First-principles data

Sc2SbBi (space group Pbcm), (100) surface, 8.3 Å film / r2SCAN+SOC (remark: doubtful: it includes the strain energy of another functional's geometry) / surface formation energy: 0.9 J m-2
Mg2NbN3 (space group C2/c) / DFT-PBEsol / hole effective mass (harmonic mean over directions): 0.648 m₀ / VRH shear modulus G: 71.25 GPa / VRH-averaged elastic modulus E: 185.1 GPa / ν_H: 0.299 / longitudinal acoustic velocity (polycrystalline average): 7.713 km/s / transverse elastic wave velocity in the polycrystal: 4.130 km/s